Computed values

GGA-PBEsol gives the band of the bend of CH bonded to two C and Hf (the 6th highest in wavenumber of 6 such; 3 modes per cell) at the reacting site after the step O-H* + (O)2Hf(C5H5)(NMe2)* → (O)3Hf(C5H5)* + HNMe2 (earlier: HfCp(NMe2)3 binds at O-H and loses NMe2 as HNMe2, then the grafted group loses NMe2 as HNMe2 to another O-H) on a-SiO₂ terminated by OH at an areal density of 4.1 nm⁻² (1.5 nm² cell) (remark: not checked against measurements; one small patch, and a learned potential made the glass; the product may have lower forms; rough, from few k-points) an IR intensity per cell summed over both in-plane directions of 7.8 km/mol.